Calculated properties

NiSi2 (space group Fm-3m), interstitial Ta | DFT-r2SCAN | Ta Bader charge 0.81 e | Ta magnetic moment 0 μB | Ω$_{rel}$ 18.1 Å^3 | nearest Ta–Si separation 2.50 angstrom | nearest Ta–Ni separation 2.80 angstrom